| Formula | System | Functional | Remark | O 1s core-level binding energy shift relative to the O average in the defect-free film [eV] |
|---|---|---|---|---|
| a-InGaZnO4 cooled at a rate of 270 × 10¹² K/s | O atom (neighbours Ga at 1.80 Å (which has 4 O), Ga at 1.91 Å (5 O), In at 2.18 Å (5 O); 1.93 Å from the defect) at an O vacancy (charge +2; the missing O was bonded to 1 In, 2 Ga and 1 Zn; nearest metals Ga at 2.1 Å, In at 2.2 Å, Ga at 2.3 Å, Zn at 2.4 Å and Ga at 3.6 Å) | HSE06 ΔSCF on r²SCAN geometries | not checked against measurements; a learned potential made the glass; without the cell's charged background, about 0.2 eV higher per unit of positive charge | 1.06 |